compound & space group & theory & electron effective mass for density of states calculations [mₑ] & electron effective mass in the lightest direction [mₑ] & largest principal value of the conduction-band effective mass tensor [mₑ] & vertical energy gap from the conduction band edge to the next band up [eV] & hole density-of-states effective mass [mₑ] & smallest principal effective mass of holes [mₑ] \\
\hline
perovskite barium hafnium sulfide & - & r2SCAN+rVV10 & 0.47 & 0.25 & 0.57 & 0.07 & 1.95 & 1.38 \\
AsTeI & C2/m & r2SCAN+rVV10 & 0.47 & 0.16 & 1.49 & 1.10 & 1.20 & 0.72 \\